Calculated properties

HSE12s run on BaPt₂Zn₂(1 0 0) surface (I4/mmm, #139), d_slab = 8.6 Å finished: calculated E_g = 0.0 eV
DFT-PBEsol run on VP₄ (vanadium tetraphosphide) (C2/m, #12), (0 0 1) surface plane, d_slab = 4.9 Å finished: calculated E_g = 0.0 eV
r2SCAN+rVV10 run on Cs2SrPb2Se4 (C2/m), (100) surface, 8.3 Å film finished: calculated E_g = 1.8 eV
DFT-r2SCAN run on As₄GeMgSiZn (I-4, #82) finished: calculated E_g = 1.3 eV